crystal & case & functional & remark & result \\
\hline
the aqueous cleavage of the Ge-Ge bond of GeF3-GeH3 (a cluster model of germanium) by water & 3 further explicit waters, in pure water, an alternative to the lowest path found, associative path & ωB97M-V/SMD//B3LYP-D4 & this method missed its lab check; ωB97M-V's barriers for Ge and SiGe are far above those from measured etch rates & largest free energy barrier at 25 °C measured from the reactants or any preceding minimum 196.8 kJ/mol \\
the aqueous cleavage of the Ge-Si bond of Ge(SiH3)(OH)2-SiH3 (a cluster model of SiGe) by F⁻ & no further explicit waters, etchant at 1 mol/L, associative path & LC-ωPBE-D3(BJ)/SMD//B3LYP-D4 & this method missed its lab check; with so few waters the separated reactants lie too high, so the etchant seems too reactive; ωB97M-V's barriers for Ge and SiGe are far above those from measured etch rates & largest free energy barrier at 25 °C measured from the reactants or any preceding minimum 86.3 kJ/mol; common logarithm of the transition-state theory (TST) rate per bond per second in 1 molar etchant at 25 °C -2.3 \\
aqueous cleavage of the Al-F bond of [AlF(H2O)4-F]⁺ by F⁻ & 3 further explicit waters, etchant at 1 mol/L, a path on which the metal first binds the new group & ωB97M-V/SMD//B3LYP-D4 & this method missed its lab check; ωB97M-V's barriers on metals are below measured ones & largest free energy barrier at 25 °C measured from the reactants or any preceding minimum 65.5 kJ/mol; common logarithm of the transition-state theory (TST) rate per bond per second in 1 molar etchant at 25 °C 1.3 \\
ring-opening reaction between aqueous HF2⁻ and the strained-SiO2 model compound SiF2O(SiH2O) via Si–O scission at SiF2-O & 3 further explicit waters, etchant at 1 mol/L, an alternative to the lowest path found, associative path & PBE0-D3(BJ)/SMD//B3LYP-D4 & this method missed its lab check; rough, as a constrained structure stands in for a saddle & largest free energy barrier at 25 °C measured from the reactants or any preceding minimum 33.2 kJ/mol \\